Within LAK on r²SCAN geometries, an H atom (of a hydroxyl; nearest O at 0.966 and 2.26 Å; its O has Zn at 2.02 Å (which has 3 O), Zn at 2.14 Å (5 O), In at 2.37 Å (6 O)) at interstitial H (charge -1; as a hydroxyl; nearest metals Zn at 2.5 Å, Ga at 2.7 Å, Zn at 2.7 Å, In at 2.8 Å and Zn at 2.8 Å) in glassy InGaZnO4 (remark: such values missed their lab check, which had only other elements; a learned potential made the glass; metals trap two of the electrons, and in HSE06 such forms are almost never as stable as charge +1; includes a lasting rearrangement of the glass) is found to have a ²H quadrupole coupling C_Q (eQV_zz/h) of 0.304 MHz and a quadrupolar asymmetry of 0.02.